DFT results

Within r2SCAN+rVV10, an MFM capacitor at V = 0 (film: Pca21 Hf₀.₅Zr₀.₅O₂ (001), both electrodes: TiN (111) with N termination) (8 cation planes thick, ordered alloy, rock-salt TiN strained to fit the film, abrupt single-domain model, polarization counted from cubic fluorite, with 1/2 O added and 1/2 H added for each outermost cation at its top interface, polarized away from the top interface, at the interface that the polarization points away from) (remark: not checked against measurements; an electrode reconstructed; the film reconstructed here) is found to have an interfacial H–N contact density (H in the film, N in the electrode) of 2.5 per nm², a shortest H(film)–N(electrode) distance of 1.04 Å, an average H(film)–N(electrode) bond length of 1.04 Å, an interfacial O–Ti contact density (O in the film, Ti in the electrode) of 18.9 per nm², a shortest O(film)–Ti(electrode) distance of 1.84 Å and an average O(film)–Ti(electrode) bond length of 2.07 Å.